Task: estimate the r²SCAN + SOC result for GaVO4 (Pnc2).
Answer: spin-orbit-induced spin splitting in the valence band 8 meV and conduction band spin-splitting energy 32 meV

Q: What does r²SCAN+rVV10 give for LiAt·H2O (Pmma)?
A: The effective mass of holes in the a direction is 0.47 m0, the m_h* (∥ c) is 0.65 m0 and the b-axis hole effective mass is 2.5 m0.

Q: What does r²SCAN+rVV10 give for In2O2F6 (Fmmm)?
A: The m_e* is 0.75 m0.

Task: estimate the r²SCAN+rVV10 result for Cd2Cs3Br3Cl4 (Immm).
Answer: effective mass of electrons along the crystallographic b axis 0.29 m0, conduction-band effective mass along a 0.35 m0 and m_e* along c 2.6 m0